Task: estimate the PBEsol result for Sn substituting for Ga (Sn$_{Ga}$) (site 4 of 4) in ordered Ga$_{0.8}$Al$_{0.2}$P [R3m] (dopant: Sn, 25%) (remark: doubtful).
Answer: net spin magnetization integrated over the cell 0.379 μB and maximum atom-resolved spin moment 0.058 μB